DFT results

Within r2SCAN+U shifted to the HSE06 gap, Cs3Mn3V4O16 [P-1] is found to have a refractive index at 589 nm (at 13° from b) of 1.90, a refractive index at 589 nm (at 40° from c) of 2.03 and a refractive index at 589 nm (at 38° from a) of 2.05.
TiNiPdCu [#119] was studied in DFT-r2SCAN, where its electrons per atom (filled shells, Cu 3d) equals 9.7 and its band centre from the Fermi level (filled shells, Cu 3d) equals -3.20 eV.
Within r2SCAN+U, CoTeO3 [Pnma] is found to have a magnetic moment of 0.0 μB/atom.
Within DFT-r2SCAN, SrCa2Pd3Pt6 [#166] is found to have an electrons per atom (filled shells, Pd 4d) of 9.4, a band centre from the Fermi level (filled shells, Pd 4d) of -2.75 eV, an electrons per atom (filled shells, Pt 5d) of 9.1 and a band centre from the Fermi level (filled shells, Pt 5d) of -3.18 eV.
LiPaVO5 [C2/c] was studied in DFT-HSE06, where its calculated band gap equals 2.2 eV.
Within DFT-r2SCAN, MgAu2In [#10] is found to have an interband ε2 (0.5 eV) of 48, an interband ε2 (0.75 eV) of 50, an interband ε2 (1 eV) of 59, an interband ε2 (1.25 eV) of 39, an interband ε2 (1.5 eV) of 38 and an interband ε2 (2 eV) of 20.
Within DFT-r2SCAN, BaAg4Sb2 [#136] is found to have a permittivity at 633 nm (ε1) of 6.8 and a permittivity at 633 nm (ε2) of 22.
Within DFT-r2SCAN, Sc2CoNi3 [R-3m] is found to have an interband ε2 (3 eV) of 12 and an interband ε2 (5 eV) of 8.6.